When monoclinic Zr2La2O7 (C2/m) (ε_biax = +1.5% in the (001) plane) is calculated with DFT (r2SCAN) (remark: doubtful), the directionally averaged hole effective mass (harmonic mean) is 1.757 m_e.